Crystal & Space group & System & Method & Remark & Result \\
\hline
Ti$_{8}$Ru$_{6}$CuAg & Fmm2, #42 & - & DFT-r2SCAN & - & volume 14.7 Å³/atom \\
Sc$_{4}$Rh$_{3}$Cu & P4/mmm, #123 & (110) facet, 11.2 Å slab & DFT-HSE06 & - & calculated band gap 0.00 eV \\
Fe$_{7}$Ir & I4/mmm, #139 & - & DFT-r2SCAN & - & net magnetic moment 2.51 μB/atom \\
lithium orthoniobate (Li$_{3}$NbO$_{4}$) & I$\bar{4}$3m, #217 & Hf dopant on a Nb site (Hf$_{Nb}$), 1 of 4 replaced & DFT-r2SCAN & - & net spin moment of the cell 1 μB; largest spin moment on one atom 0.184 μB \\
monoclinic ordered In0.5Ga0.5AlS2Se & Cm & - & HSE06+D3 & - & volume 22.4 Å³/atom \\
HfRu$_{2}$In & P4/mmm, #123 & neutral In-on-Hf antisite (In$_{Hf}$), simulation box of 32 atoms & DFT-HSE06 & - & density of states within about 0.4 eV of the Fermi level 0.380 states/eV per atom \\
CeTiGe & P4/nmm, #129 & (100) facet, 8.0 Å slab & PBEsol+SOC & - & work function 2.93 eV \\
ilmenite-type MgGeO3 & R-3 & Pt substituting for Mg, 1 in 8 & LAK & doubtful: it includes the strain energy of another functional's geometry & substitution energy 7.53 eV \\